| Formula | Space group | System | Method | Remark | Result |
|---|---|---|---|---|---|
| FeCoB | Fmmm, No. 69 | (110) surface, thickness t = 3.5 Å | LDA | doubtful: it includes the strain energy of another functional's geometry | E_surf 3.4 J/m2 |
| Fe5Ni2 | C2/m | (100) surface, 12.2 Å film | PBEsol | - | magnetic moment per atom 2.0 Bohr magnetons per atom |
| PbSnSSe | R3m | (11-20) surface, 6.3 Å film | PBEsol | - | computed bandgap energy 0.3 eV |
| Mo4S5Se3 | Pm | - | HSE06 | - | computed bandgap energy 1.2 eV |
| TaMo | - | (100) film, about 10 Å thick, with W for the outermost Ta | LDA (VWN) | doubtful | maximum local spin moment 0.000 μ_B |
| InGaS2 | Pmn2_1, No. 31 | (100) surface, thickness t = 5.7 Å | PBE | - | electron affinity χ 4.8 eV |
| BiSb5Te6 | P3m1, No. 156 | I_Te (site 1 of 6), 1 in every 18 substituted | PBE+D3(BJ) | - | a 4.351 Å; lattice parameter c 23.29 Å; mean dopant–neighbour distance over the 3 closest atoms 3.221 Å; per-atom volume change ΔV/V_0 1.147 % |
| Be2BrCl3 | Cm, No. 8 | - | rev-vdW-DF2 | - | conduction-band effective mass 0.41 m_e |
| MnCo | P-6m2 | (11-20) surface, 4.9 Å film | WC | doubtful | electronic density of states near the Fermi level (within about 0.2 eV) 1.934 states/eV per atom |
| InAl5 | P2/m, No. 10 | - | r2SCAN | - | electronic density of states near the Fermi level (within about 0.4 eV) 0.353 states/eV per atom |
| Sn2BiSb3Te8 | Pm, No. 6 | free-standing 2D crystal, 1L | LDA | - | ionization potential (IP) 5.1 eV |
| BN | - | Si_B in a sheet, with 6.25% silicon | LDA | - | total magnetic moment per cell 1 μ_B; maximum local spin moment 0.757 μ_B |
| TlGaPAs | P3m1, No. 156 | - | PBE | doubtful | electronic density of states near the Fermi level (within about 0.2 eV) 0.038 states/eV per atom |
| A15 Nb3Ga | Pm-3n | neutral Ga vacancy, 32-atom cell | r2SCAN | - | electronic density of states near the Fermi level (within about 0.4 eV) 1.183 states/eV per atom |
| Pb4Te3Se | Pm-3m, No. 221 | - | PBEsol | - | volume per atom 32 Å³ per atom |
| CrNi3 | P-6m2, No. 187 | (11-20) surface, thickness t = 3.7 Å | PBEsol | - | electronic density of states near the Fermi level (within about 0.2 eV) 1.637 states/eV per atom; spin polarization around the Fermi energy -38.28 %; maximum local spin moment 0.715 μ_B |
| rutile-type ZrO2 | P42/mnm | neutral N interstitial, 24-atom cell | PBE | - | largest atomic shift in the host crystal 0.723 Å |
| Pt3S2Se4 | P-3m1, No. 164 | H_i×, 36-site supercell | GFN1-xTB (tight binding) | - | electronic density of states near the Fermi level (within about 0.4 eV) 0.304 states/eV per atom |
| Ga2Se3 | - | (010) film, about 12 Å thick, with S for the outermost Se | PBEsol | - | ionization potential (IP) 5.5 eV |
| HfZrTiN3 | P3m1 | neutral Ti-on-Zr antisite, 24-atom cell | PBEsol | - | electronic density of states near the Fermi level (within about 0.4 eV) 0.356 states/eV per atom |
| SrZrTe6 | Amm2 | sheet, 1 layer | PBE+D3(BJ) | - | average nearest-neighbor distance 3.070 Å; vertical height h between the lowest and highest atoms 9.168 Å; a 4.304 Å |
| Li3AgCl3Br | I4mm | (100) surface, 7.8 Å film | HSE03 | - | computed lowest direct band-gap energy E_dir 4.639 eV |
| Sn2Ge2C | Cm | - | PET-MAD-S 1.6 (machine-learned potential) | - | incompressibility 72 GPa |
| alpha-BiFeO3 | - | Fe_Bi×, 30-atom simulation cell, with respect to the elemental phases | PBEsol | doubtful: it includes the strain energy of another functional's geometry | energy of formation 1.8 eV |